First-principles data

[HSE06 on r²SCAN geometries] amorphous oxide with a metal composition of In:Ga:Zn = 1:3:6, Zn atom (neighbours O at 1.93, 1.98, 2.07 and 2.09 Å; H at 1.83 Å; nearest metal Ga at 2.84 Å; 1.83 Å from the defect) at interstitial H (charge 0; as H on metal; nearest metals Zn at 1.8 Å, Zn at 1.8 Å, Ga at 2.9 Å, Ga at 2.9 Å and Zn at 3.2 Å) (remark: a learned potential made the glass; the structure isn't a minimum in HSE06; the isotropic part lacks core polarization; this form is never the stable one in HSE06): A_iso(⁶⁷Zn) = -46.9 MHz, smallest-magnitude ⁶⁷Zn A-tensor principal component = -35.9 MHz, ⁶⁷Zn hyperfine tensor eigenvalue of second-largest magnitude = -49.6 MHz, principal ⁶⁷Zn hyperfine coupling constant of largest magnitude = -55.3 MHz
[RPBE//rev-vdW-DF2] CHCHO* → C₂H₂* + O* on Mo(110) (remark: not checked against measurements): ΔrE for separately adsorbed species = -2.31 eV
[r2SCAN meta-GGA] one additional H atom incorporated in an amorphous Mo₂C matrix, in one simulation cell, at the energetically most favorable site, 1.81, 1.88 and 2.00 Å from neighboring Mo atoms (remark: a learned potential made the glass): q_Bader(H) = -0.39 e, approximate V̄_H per atom = 2.8 Å³, max. host atom displacement (Mo moves most) = 0.21 Å
[ωB97M-V//r²SCAN+rVV10] OH-terminated wurtzite ZnO(0001) with a bridging hydroxyl density of 5.6 nm⁻², reaction HfCl4 → HfCl3* + Cl*, 1.08 nm² surface unit cell (remark: not checked against measurements; the polar slab has an unscreened field): ΔE_rxn (separated reactants → adsorbed products) = -3.59 eV
[transition-state theory on r²SCAN+rVV10] amorphous SiO₂ with 4.1×10¹⁴ OH/cm², SiCl4 adsorbed, 1.45 nm² surface unit cell (remark: not checked against measurements; one patch of a glass that a learned potential made; the reference surface relaxed to a lower form; the slab has a lower form): Arrhenius parameter Ea of molecular desorption at 250 °C = 0.47 eV, log₁₀ of the Arrhenius prefactor for desorption of the intact molecule, in s⁻¹, at 250 °C = 15.7, log10 of the rate coefficient for molecular desorption in s⁻¹ at 150 °C = 10.1, log10 of the rate coefficient for molecular desorption in s⁻¹ at 250 °C = 11.2, log10 of the rate coefficient for molecular desorption in s⁻¹ at 350 °C = 11.9, log10 of the rate coefficient for molecular desorption in s⁻¹ at 450 °C = 12.4
[r²SCAN-D4/SMD//B3LYP-D4] Si-N bond breaking in silicon nitride (modeled by the cluster Si(NHSiH₃)₂F-NHSiH₃) by an aqueous F⁻/NH₄⁺ etchant, 3 extra explicit H2O, [preassociated etchant] = 1 M, associative mechanism (remark: this method missed its lab check): G(product complex) − G(separated reactants) at 25 °C = -28.9 kJ/mol
[HSE06 on r²SCAN geometries] amorphous oxide with a metal composition of In:Ga:Zn = 3:1:2, O atom (bonded to 3 In at 2.07 to 2.14 Å), undefected host, quenched structure no. 4 (remark: such values missed their lab check; a learned potential made the glass): ¹⁷O quadrupolar coupling constant C_Q = 2.85 MHz
[optB88-vdW//r²SCAN+rVV10] H-passivated Si(100)-2×1 with each dimer atom bonded to one H, reaction [C4H10O3P]* + Ru(tmm)(CO)3 → [C4H10O3P]Ru(tmm)(CO)2* + CO (Ru(tmm)(CO)3 = tricarbonyl(trimethylenemethane)ruthenium) at a full inhibitor layer of butylphosphonic acid (bound by BuPO3H2 + H* → PC4H10O3* + H2; 5.1 per nm²), less one molecule per cell,, 1.18 nm² surface unit cell (remark: not checked against measurements; from a constrained structure, not a true saddle): transition-state energy referenced to the reactants at infinite separation = 1.48 eV, activation barrier from the adsorbed state = 2.27 eV
[DD-PBE0] fluorine interstitial defect in a-Ga-Zn-O, Ga/Zn = 1/1, fluoride site in the -1 state, F bound to 3 Zn (1.95, 1.97, 2.43 Å), EF at the CB edge, vs. ½F₂ (remark: a learned potential made the glass; not checked against measurements; one site in one model): formation energy at charge -1 = -4.44 eV
[DFT-LDA] Ti-substituted Pca2₁ Hf₀.₅Zr₀.₅O₂, 18.8% of cation sites, fully relaxed, one Hf₁₃Zr₁₃Ti₆O₆₄ SQS, uniform switching through the tetragonal P4_2/nmc structure (remark: not checked against measurements; the tetragonal structure is distorted): ferroelectric switching barrier = 54.3 meV per formula unit, reaction energy of polarization switching, E_final − E_initial, without dopant rearrangement = -1.3 meV per formula unit, spontaneous polarization Ps (half the switched charge along c) = 58.3 μC/cm2
[DFT (PBEsol)] Cu (Fm3̄m), silicon impurity atom on the (111) facet, substitutional Si in the Cu edge row of a close-packed step (type B, triangular microfacet), Si–Si spacing 7.6 Å along the step, unreconstructed vicinal (332) with 11.7 Å terraces: Δz above the unrelaxed step-edge atoms = -0.17 Å, signed horizontal distance from the ideal, unrelaxed step edge (downhill positive) = -0.17 Å, shortest silicon-copper distance = 2.39 Å
[HSE06+D3(BJ)//r²SCAN+rVV10] a single Mn adatom on bare Ge(100), with buckled dimers (p(2×2)), including any reaction with the surface (remark: the same calculation in r2SCAN+rVV10 missed its lab check; an atom lies within the surface; it reacts with the surface, and a lower structure may well be missing): atomic binding energy to the surface, referenced to the atom in vacuum (positive if bound) = 2.41 eV
[HSE06 hybrid DFT] hcp Ca (P6₃/mmc), cell and coordinates from the r²SCAN meta-GGA: Sharvin conductance per unit area through the (0001) plane = 0.540 ×10¹⁵ S/m², Sharvin conductance per unit area through the (101̄0) plane = 0.499 ×10¹⁵ S/m², Sharvin conductance per unit area through the (112̄0) plane = 0.502 ×10¹⁵ S/m², Sharvin conductance per unit area through the (101̄1) plane = 0.521 ×10¹⁵ S/m²
[LAK on r²SCAN geometries] amorphous InGaZnO₄ generated with a cooling rate of 270 K/ps, O atom (bonded to 2 In and 2 Zn; 3.24 Å from the defect) at interstitial H (charge +1; as a hydroxyl; nearest metals Zn at 2.3 Å, In at 2.5 Å, Zn at 2.8 Å, In at 2.9 Å and Zn at 3.1 Å) (remark: such values missed their lab check; a learned potential made the glass; the sign means little, as η is near 1): ¹⁷O quadrupolar coupling constant C_Q = -1.56 MHz
[optB86b-vdW] stack of two identically oriented PtS₂ monolayers in the AbC BcA arrangement, stacking notation starts at the bottom, capitals mark anions (remark: not checked against measurements; sensitive to the choice of valence shells): relative energy with respect to AbC AbC stacking = 44.27 meV per unit cell, d_int (distance between the layers' facing atomic planes) = 2.999 Å
[r²SCAN-D4//ωB97X-D3(BJ)] gaseous SiHMe(OEt)2, name: diethoxy(methyl)silane (DEMS) (remark: not checked against measurements): vertical ionization energy = 9.39 eV, AIE = 9.03 eV